formula & symmetry & system & theory & remark & result \\
\hline
non-crystalline In–Ga–Zn oxide with [In]:[Ga]:[Zn] = 3:1:1 & - & O atom (bonded to 4 In; to 3 In without the defect; 2.57 Å from the defect) at interstitial H (charge -1; as H on metal; nearest metals In at 1.8 Å, Ga at 1.8 Å, In at 3.1 Å, Ga at 3.1 Å and In at 3.4 Å) & r2SCAN & not checked against measurements; a learned potential made the glass; usually not the lowest form at this charge; without the cell's charged background, about 0.2 eV higher per unit of positive charge; with the core hole its sign may differ & initial-state O 1s binding-energy shift (relative to its element's mean in the defect-free film) -0.97 eV; initial-state O 1s binding-energy shift (relative to the same atom without the defect) -0.50 eV \\
densified vitreous SiO$_{2}$ & - & reaction Si-O + H2O → Si-OH + H-O of one molecule with one Si-O bond, breaking one 1.65 Å bond, chosen for its low saddle-point energy, between an attacked Si with 4 O ligands and a leaving O linking 2 Si at an angle of 123° & transition-state theory on r2SCAN+rVV10 & not checked against measurements; the glass is a bond-switching model; may be several orders of magnitude too high; no tunnelling or back reaction & log10 of the rate constant in s⁻¹ (once the molecule is beside the bond, 25 °C) 6.5; log10 of the rate per bond in s⁻¹ (in equilibrium with the gas at 1 bar, 25 °C) 4.9 \\
glassy Ga$_{2}$O$_{3}$ & - & Ga atom (bonded to 4 O; 3.64 Å from the defect) at an O vacancy holding one H (charge +1; as H on metal; the missing O was bonded to 4 Ga; nearest metals Ga at 1.8 Å, Ga at 2.1 Å, Ga at 2.2 Å, Ga at 2.3 Å and Ga at 3.4 Å) & r2SCAN & such values missed their lab check; a learned potential made the glass & quadrupole coupling C_Q of ⁷¹Ga -17.3 MHz; field-gradient asymmetry η 0.26 \\
HCl-induced Zr–N bond rupture in the oxidized zirconium nitride surface model Zr(OH)$_{3}$-NH$_{2}$ under aqueous conditions & - & reactants plus 3 explicit H2O, preformed etchant complex conc. 1 M, incoming group attaches to the metal first & LC-ωPBE-D3(BJ)/SMD//B3LYP-D4 & this method missed its lab check; includes the metal's uptake of water; the metal may hold too few waters & Gibbs energy of the reactant complex relative to the separated reactants (25 °C) -141.2 kJ/mol; Gibbs energy of the first transition state relative to the separated reactants (Zr-Cl forms, 25 °C) -102.0 kJ/mol; Gibbs energy of the intermediate relative to the separated reactants (with the bond whole and a new group other than water on the metal, 25 °C) -141.2 kJ/mol; Gibbs energy of the second transition state relative to the separated reactants (Zr-N breaks, 25 °C) -83.3 kJ/mol; Gibbs energy of the product complex relative to the separated reactants (25 °C) -133.6 kJ/mol \\
non-crystalline In–Ga–Zn oxide with [In]:[Ga]:[Zn] = 3:1:2 & - & O atom (bonded to 3 In and 1 Zn; 2.43 Å from the defect) at interstitial H (charge +1; as a hydroxyl; nearest metals In at 2.6 Å, In at 2.7 Å, In at 2.8 Å, Ga at 2.8 Å and In at 2.9 Å) & LAK on r2SCAN geometries & such values missed their lab check; a learned potential made the glass & quadrupole coupling C_Q of ¹⁷O -2.55 MHz \\
atomic Si(ads) on the Si/Zr-terminated (111) plane of CrB-type ZrSi & - & ideal surface with the energetically preferred termination & PBEsol & not checked against measurements & effective formation energy (against the bulk, stoichiometric crystal at 300 °C) 0.37 eV \\
CH$_{3}$CH(CH$_{3}$)NH$_{2}$ adsorbed on the Ni/Si termination of NiSi(111) & - & - & RPBE//rev-vdW-DF2 & the same calculation in rev-vdW-DF2 missed its lab check & adsorption energy (negative if bound) -0.79 eV; formation energy (against CH4(g), NH3(g) and H2(g)) 1.77 eV \\
hydroxylated α-Al2O3(0001), with 15.3 bridging OH per nm² & - & Si atom (bonded to 2 H, and to O of the surface) of intact adsorbed SiH2, coverage 0.73 per nm² & r2SCAN ΔSCF on r2SCAN+rVV10 geometries & not checked against measurements & core-level Si 2p3/2 binding-energy shift (relative to Si bonded to 2 H in gaseous SiH2) -4.15 eV; initial-state part of the Si 2p3/2 shift (relative to Si bonded to 2 H in gaseous SiH2) -2.15 eV; final-state (screening) part of the Si 2p3/2 shift (relative to Si bonded to 2 H in gaseous SiH2) -2.00 eV \\
the reaction SiClF3* → SiClF2* + F* on Si-terminated NbSi2(10-12) & - & - & RPBE//rev-vdW-DF2 & not checked against measurements & reaction energy (each species adsorbed separately) 0.11 eV \\
Al$_{3}$Sc & Pm$\bar{3}$m & free-standing 1.02 nm thick (100) film, 5 atomic planes, Al termination on each side, ordered N adsorption on the top surface at 6 atoms nm⁻², [010] transport at 300 K & RPBE on rescaled r2SCAN geometries & not checked against measurements & ballistic conductance per width 5.68 G₀/nm; ballistic conductance per cross-sectional area 0.425 ×10¹⁵ S/m²; ratio to the bulk's ballistic conductance per area 0.741; ratio to the bulk's conductivity (at the same constant relaxation time) 0.532; ratio to the clean film's ballistic conductance (along the same crystal direction) 0.789 \\
the aqueous cleavage of the Si-C bond of Si(OH)3-CH2SiH3 (a cluster model of SiC or SiCO) by OH⁻ & - & 1 further explicit water, etchant at 1 mol/L, associative path & ωB97M-V/SMD//B3LYP-D4 & this method missed its lab check; with so few waters the separated reactants lie too high, so the etchant seems too reactive & electronic energy of the reactant complex relative to the separated reactants -79.5 kJ/mol; electronic energy of the first transition state relative to the separated reactants (Si-O forms and H transfer) -32.3 kJ/mol; electronic energy of the intermediate relative to the separated reactants (adduct) -60.5 kJ/mol; electronic energy of the second transition state relative to the separated reactants (Si-C breaks and H transfer) 17.5 kJ/mol; electronic energy of the product complex relative to the separated reactants -152.4 kJ/mol \\
the reaction CH2C(O)CHC(CH)O* + O* → CH2C(O)CHC(C)O* + OH* on Mo(111) & - & - & harmonic transition-state theory on optB88-vdW//rev-vdW-DF2 & the same calculation in rev-vdW-DF2 missed its lab check on barriers & log10 of the forward rate constant in s⁻¹ (200 °C, per site at unit coverages) 1.3; log10 of the forward rate constant in s⁻¹ (300 °C, per site at unit coverages) 3.3; log10 of the forward rate constant in s⁻¹ (400 °C, per site at unit coverages) 4.8; log10 of the backward rate constant in s⁻¹ (300 °C, per site at unit coverages) 2.9 \\
CNC(CH3)NC* → CH3CNC* + CN* on Ru(10-15) & - & - & harmonic transition-state theory on optB88-vdW//rev-vdW-DF2 & the same calculation in rev-vdW-DF2 missed its lab check on barriers & log10 of the forward rate constant in s⁻¹ (200 °C) 7.4; log10 of the forward rate constant in s⁻¹ (300 °C) 8.4; log10 of the forward rate constant in s⁻¹ (400 °C) 9.2; log10 of the backward rate constant in s⁻¹ (300 °C, per site at unit coverages) 1.7 \\
elementary step Al(N(CH$_{3}$)$_{2}$)Cl* → N(CH$_{3}$)$_{2}$* + AlCl* over NiAl(110) (Al/Ni-terminated) & - & - & optB88-vdW//rev-vdW-DF2 & this method puts whole depositions too far uphill & reaction energy (each species adsorbed separately) 0.90 eV \\
Si(111) with a full layer of H, one on each top Si atom & - & etch step (*Si)SiCl3 → *SiCl + SiCl2(g) (SiCl2 leaving; once the site has reacted with 2 HCl), 1.15 nm² surface cell & RPBE//r2SCAN+rVV10 & r2SCAN+rVV10 missed its lab check on desorption & reaction energy (to the separated products) 0.76 eV; desorption energy of the gaseous product -0.18 eV \\
glassy InGaZnO$_{4}$ & - & Ga atom (bonded to 5 O; 3.54 Å from the defect) at an O vacancy holding one H (charge -1; as H on metal; the missing O was bonded to 2 In, 1 Ga and 1 Zn; nearest metals In at 2.1 Å, Ga at 2.1 Å, Zn at 2.2 Å, In at 2.3 Å and Zn at 3.3 Å) & r2SCAN & such values missed their lab check; a learned potential made the glass; it may ionize in a larger cell; metals trap two of the electrons, and in HSE06 such forms are almost never as stable as charge +1 & quadrupole coupling C_Q of ⁷¹Ga -14.4 MHz; field-gradient asymmetry η 0.80 \\